- AlCu3La2 (10-10) in No. 194, film thickness 9.6 Å: GGA-PBEsol work function 2.45 eV
- Hf2GeSiO8 in C2, In substituting for Hf (site 1 of 2), 1 in 4: GGA-PBEsol (remark: doubtful: it relaxed to a cell whose proportions differ from the given one's by over 8%) net spin moment of the cell 0.999 μB, largest spin moment on one atom 0.082 μB
- Ga4NiRu2La in No. 166: SevenNet-l3i5 (machine-learned potential) (remark: without LO-TO splitting) top optical phonon 265 cm⁻¹
- Cd3Mg2S4Te in No. 160, neutral Mg self-interstitial, 40-atom simulation cell, with respect to the elemental phases: SevenNet-l3i5 (machine-learned potential) defect formation energy 0.21 eV
- PbSnCaSrTe4 in No. 10: PET-OMAD-S (machine-learned potential) energy of mixing from SrCaSn2Te4 and SrCaPb2Te4 in the P2/m structure -2.946 meV/atom
- RuCo3Cu in R3m, (11-20) surface, 7.6 Å film: GGA-PBEsol work function 4.51 eV
- Ni5ZrSi in No. 123, Fe atom occupying a Ni lattice site (12-fold site), substituted fraction x = 1/20: GGA-PBEsol substitution energy 0.52 eV
- Ni6VTa in No. 25: MACE-MPA-0 (machine-learned potential) volume 11.8 Å³ per atom